CoZn (space group Pmma)
functional: r²SCAN
states at the Fermi level per eV per atom of its element (Co 3d): 1.12
states at the Fermi level per eV per atom of its element (Zn 3d): 0.013